Calculated properties

## Y4C3 [I-43d]
DFT (r2SCAN) results
average linear CTE at 1000 K: 10.5 10⁻⁶/K
average linear CTE at 1300 K: 10.6 10⁻⁶/K

## L12 Rh₃Ta
DFT (r2SCAN) results
average linear CTE at 1000 K: 8.1 10⁻⁶/K
average linear CTE at 1300 K: 8.2 10⁻⁶/K

## cubic GeSi₇ [P-43m]
DFT (r2SCAN) results
average linear CTE at 100 K: 0.2 10⁻⁶/K
average linear CTE at 200 K: 2.2 10⁻⁶/K
average linear CTE at 300 K: 3.4 10⁻⁶/K
average linear CTE at 400 K: 4.0 10⁻⁶/K
average linear CTE at 500 K: 4.3 10⁻⁶/K
average linear CTE at 700 K: 4.6 10⁻⁶/K

## ferrotapiolite (iron(II) tantalate)
r²SCAN+U results
average linear CTE at 1000 K: 6.5 10⁻⁶/K
average linear CTE at 1300 K: 6.6 10⁻⁶/K